{"compound": "rhodium platinum boride RhPt5B3", "space_group": "C2/m", "method": "r²SCAN", "ε_2 at 3 eV excluding the intraband (Drude) term": 11, "ε_2 at 5 eV excluding the intraband (Drude) term": 12}